Simulation summary

trigonal Cd1 Hg4 Mg1 Te6 [P3m1] | GAM | lowest Γ-point phonon frequency excluding acoustic modes (imaginary reported as negative): 15.07 cm-1
orthorhombic La2 O1 Se2 [Ibam] | r²SCAN+D3(BJ)-ATM | average volume per atom: 24.2 A^3/atom
tetragonal Hf1 Pt2 Sr1 [P4/mmm] | HSE06 hybrid DFT | DOS within ~0.2 eV of E_F: 0.416 states/eV per atom | Fermi-surface average of v_F: 5.756 10⁵ m/s | isotropic shear modulus μ (Hill approximation): 40.97 GPa | Hill-averaged Young's modulus: 107.6 GPa | elastic stiffness constant C11: 166.4 GPa | elastic stiffness constant C12: 72.81 GPa
cubic Be1 Li2 Si1 [F4̄3m] | mTASK | m_e*: 0.43 m_0